Computed values

r²SCAN predicts that Pd₄Sn in I4/m, #87 has a density of 11.47 g/cm³, an energy above competing phases of 2 meV/atom, a cohesive energy of 4.34 eV/atom and a states at Fermi level of 0.44 per eV per atom.

PBE gives BaAgBi in P6₃/mmc, #194 a density of 7.37 g/cm³, an energy above competing phases of -83 meV/atom, a cohesive energy of 3.00 eV/atom and a states at Fermi level of 0.02 per eV per atom.